Calculated properties

| compound | symmetry | case | method | remark | electron work function [eV] |
|---|---|---|---|---|---|
| HfCo4Ge6 | I-42m | (001) surface, 4.3 Å film | DFT (r2SCAN) | - | 5.06 |
| TiAgIn | - | (112̄0)-oriented film, ≈9-Å-thick layer | DFT (r2SCAN) | - | 4.49 |
| Y4ScAg5 | P4/mmm | (110) surface, 5.0 Å film | HSE03 | - | 3.24 |
| NbW2Mo | F-43m | (110) surface, 4.5 Å film | TASK | - | 4.01 |
| YPd₂Si₂ | - | (100)-oriented film, ≈8-Å-thick layer | optB86b-vdW | - | 4.47 |
| Mg8Bi | I4/mmm | (100) surface, 14.6 Å film | DFT (r2SCAN) | - | 3.48 |
| MoRuGe4 | P21/m | (100) surface, 12.6 Å film | OFR2 | - | 4.55 |
| YAgCu | I4mm, No. 107 | (110) surface plane, 7.5 Å thick film | OFR2 | - | 3.44 |
| Y₅PtZn₄ | P4/mmm, No. 123 | (101) surface plane, 3.5 Å thick film | DFT (r2SCAN) | - | 3.53 |
| Ag4Cu5 | - | (001) film, about 12 Å thick ({531} on the underlying cubic axes), with Pt for the outermost Ag | HSE03 | - | 4.78 |
| Ni₂InSn₂ | - | (100)-oriented film, approximately 9 Å in thickness, {100}-oriented in the parent tetragonal frame, antimony in place of the outermost tin | DFT-PBEsol | - | 4.42 |
| ScHfZn₂ | Fm3̄m, No. 225 | (110) surface plane, 9.3 Å thick film | hybrid DFT (HSE06) | - | 4.05 |
| TaSn₂S₆ | C2/m, No. 12 | free-standing 2D crystal, number of layers: 2 | HSE06+D3(BJ) | doubtful | 5.54 |
| Ni₆Zn₂N | - | (111)-oriented film, around 12 Å in thickness, indices relative to the ordered structure's axes | DFT (r2SCAN) | - | 5.29 |
| TiRh₄Al₅ | P4/mmm, No. 123 | (110) surface plane, 6.3 Å thick film | r²SCAN+SOC | - | 4.63 |
| BaNiCu₂ | R3m, No. 160 | (112̄0) surface plane, 6.3 Å thick film | MS0 | - | 2.93 |
| TiSTe | R3̄m, No. 166 | free-standing 2D crystal, number of layers: 3 | r²SCAN+rVV10 | doubtful | 4.78 |
| UBi₂ | P4/nmm, No. 129 | (100) surface plane, 4.4 Å thick film | PBEsol+SOC | not the ground state; doubtful: the cells may differ in a second way, such as a distortion that only some of them made, so their differences needn't come from the stated change | 4.40 |
| Ti₂Rh₃Cu | - | (101̄0)-oriented film, slab thickness ca. 7 Å, Miller indices {211} in the underlying cubic lattice, Au substitution at the outermost Cu positions | hybrid DFT (HSE06) | - | 4.22 |
| InBiTe | Pnma, No. 62 | (010) surface plane, 4.4 Å thick film | DFT (r2SCAN) | - | 5.03 |
| Sr₂Ir₂Sn | C2/c, No. 15 | (010) surface plane, 9.1 Å thick film | hybrid DFT (HSE06) | - | 3.31 |
| HfCoAl | P6̄2m, No. 189 | (101̄0) surface plane, 17.7 Å thick film | SCAN+rVV10 | - | 4.11 |
| Ti₂TaIr | P4/mmm, No. 123 | (110) surface plane, 6.5 Å thick film | DFT (r2SCAN) | - | 4.48 |
| Mg4AgGa5 | P4/mmm | (101) surface, 6.0 Å film | DFT-PBEsol | doubtful: the cells may differ in a second way, such as a distortion that only some of them made, so their differences needn't come from the stated change | 3.99 |